First-principles data

formula, theory, result
CH3CHC adsorbed on Al-terminated θ-CuAl2(001), rev-vdW-DF2, shortest bond from adsorbate C to surface Al 1.99 Å; longest C-C bond length within the adsorbate 1.51 Å; C-H bond length within the adsorbate 1.10 Å
surface-bound CH₃CCCCH₃ on aluminum-terminated RuAl(100), rev-vdW-DF2, shortest bond from adsorbate C to surface Al 2.06 Å; longest C-C bond length within the adsorbate 1.52 Å